- monoclinic hafnia, pair made of the Cu interstitial and N replacing O (Cu<sub>i</sub>–N<sub>O</sub>), charge +1, spin 1/2, on the O site with 3 Hf at a mean 2.08 Å, about C1 symmetry, nucleus: Cu with 1 N at 1.90 Å, 3 O at 1.94 to 1.95 Å and 2 Hf at 2.52 to 2.54 Å, part of the defect and with the most spin: HSE06 net spin on the atom (in its Voronoi cell) 0.579 electrons, net s spin on the atom (in its PAW sphere) 0.002 electrons, net p spin on the atom (in its PAW sphere) -0.004 electrons, net d spin on the atom (in its PAW sphere) 0.590 electrons
- 4H-silicon carbide, Mo interstitial (Mo<sub>i</sub>), 4H polytype, charge +2, spin 1, about Cs symmetry, nucleus: Si with 4 C at 1.76 to 2.04 Å and 1 Mo at 2.24 Å, 2.24 Å from the atom with the most spin, mean of 2 alike: DD-PBE0 on HSE06 geometries (remark: the ground state is unsure) net spin on the atom (in its Voronoi cell) 0.047 electrons
- carbon (C) in Fd-3m, substitutional Hg (Hg<sub>C</sub>), charge -1, spin 1/2, about C3v symmetry, nucleus: C with 3 C at 1.49 Å and 1 Hg at 1.96 Å, with the most spin: r2SCAN on HSE06 geometries net spin on the atom (in its Voronoi cell) 0.416 electrons
- HZO (HfZrO<sub>4</sub>) in Pc, pair made of Y replacing Zr and C replacing O (Y<sub>Zr</sub>–C<sub>O</sub>), polar orthorhombic phase, Hf and Zr in alternate (001) planes, charge 0, spin 1/2, on the O site with 2 Hf and 1 Zr at a mean 2.11 Å, about C1 symmetry, nucleus: Y with 7 O at 2.16 to 2.99 Å and 1 C at 2.52 Å, part of the defect, 2.52 Å from the atom with the most spin: HSE06 (remark: this charge is never the stable one) net spin on the atom (in its Voronoi cell) 0.051 electrons, net s spin on the atom (in its PAW sphere) 0.007 electrons, net p spin on the atom (in its PAW sphere) 0.027 electrons, net d spin on the atom (in its PAW sphere) 0.043 electrons, net f spin on the atom (in its PAW sphere) 0.006 electrons
- diamond-cubic germanium in Fd-3m, N–vacancy pair (V<sub>Ge</sub>–N<sub>Ge</sub>), at the measured lattice, charge -2, spin 1/2, about Cs symmetry, nucleus: Ge with 4 Ge at 2.46 to 2.53 Å, 2.53 Å from the atom with the most spin, mean of 2 alike: r2SCAN on HSE06 geometries (remark: probably depends on the cell's size; sensitive to the k-mesh) net spin on the atom (in its Voronoi cell) 0.069 electrons
- zinc blende SiGe, pair made of Ga replacing Si and Ga replacing Si (Ga<sub>Si</sub>–Ga<sub>Si</sub>), an ordered alloy, charge -1, spin 1/2, about C2v symmetry, nucleus: Ga with 4 Ge at 2.42 to 2.45 Å, part of the defect, 2.44 Å from the atom with the most spin, mean of 2 alike: r2SCAN on HSE06 geometries (remark: the cell is far too small for this state) net spin on the atom (in its Voronoi cell) 0.042 electrons
- ZB gallium arsenide, pair made of an As vacancy and Sn replacing Ga (V<sub>As</sub>–Sn<sub>Ga</sub>), charge +1, spin 1/2, about Cs symmetry, nucleus: Ga with 3 As at 2.48 to 2.50 Å, with the most spin: HSE06 (remark: this charge is never the stable one) net spin on the atom (in its Voronoi cell) 0.380 electrons, net s spin on the atom (in its PAW sphere) 0.128 electrons, net p spin on the atom (in its PAW sphere) 0.164 electrons, net d spin on the atom (in its PAW sphere) -0.001 electrons
- hexagonal lanthana in P-3m1, Bi replacing La (Bi<sub>La</sub>), charge +1, spin 1/2, about C3v symmetry, nucleus: La with 7 O at 2.38 to 2.75 Å, 5.32 Å from the atom with the most spin, mean of 3 alike: r2SCAN on HSE06 geometries (remark: this charge is never the stable one) net spin on the atom (in its Voronoi cell) 0.003 electrons